{"formula": "Si(111), with one H on each top Si atom, then modified (added H: 3.5 per nm²)", "case": "recoil ejection of SiH2 from the surface, kick along the outward normal to the group SiH2 as a whole, which has 2 Si-Si bonds to the surface and whose Si lies 0.94 Å below the highest atom, 1.15 nm² cell at 0 K, one trajectory after a recoil of 6.554 eV", "xc": "r2SCAN molecular dynamics", "max. displacement in the slab as the SiH2 group gets clear [angstrom]": 0.45}